First-principles data

Q: What does r²SCAN give for Co2CrS4 (Imma) (remark: without LO-TO splitting)?
A: The highest-frequency Γ mode without LO–TO splitting is 395 cm-1.

Task: estimate the r²SCAN result for Al3FeSi2 (Pbcn).
Answer: Fe RMS displacement per axis at 0 K 0.036 Å, Al RMS displacement per axis at 0 K 0.052 Å and Si RMS displacement per axis at 0 K 0.050 Å

Task: estimate the HSE06 with spin–orbit coupling result for hole transport in NbPd2Sn2Y (Pmn21).
Answer: max. power factor/τ (Seebeck magnitude ≥ 100 μV/K, T = 300 K) 8.8 ×10¹⁰ W/(m K² s)

Q: What does r²SCAN give for ordered BeSn0.5Si0.5As2 (I-4)?
A: The Be-projected mean phonon frequency is 468 cm-1, the Sn-projected mean phonon frequency is 146 cm-1, the Si-projected mean phonon frequency is 340 cm-1 and the As-projected mean phonon frequency is 180 cm-1.